| Compound | Space group | Case | Theory | Remark | Result |
|---|---|---|---|---|---|
| BaCaPdAg | C2 | - | vdW-DF | - | D(E) averaged from about 0.4 eV below to about 0.4 eV above E_F 0.490 states/eV per atom |
| L21 MnCo2Ge | - | substitutional Mo impurity at the Ge site, substitution level 1/8 | BEEF-vdW | - | D(E) averaged from about 0.4 eV below to about 0.4 eV above E_F 0.388 states/eV per atom; spin polarization near E_F 54.19 %; cell spin magnetic moment 42 μB; maximum local spin moment 3.183 μB |
| EuCa2Sn4 | Immm | - | r2SCAN | - | D(E) averaged from about 0.4 eV below to about 0.4 eV above E_F 0.708 states/eV per atom; spin polarization near E_F 42.66 %; maximum local spin moment 6.989 μB |
| Ti3Ir2Sn3 | P-62m | substitutional W impurity at the Ti site, substitution level 1/9 | HSE06 | doubtful: the average over energy may be far from the value at the Fermi level itself, and can even change the other way | D(E) averaged from about 0.4 eV below to about 0.4 eV above E_F 0.515 states/eV per atom |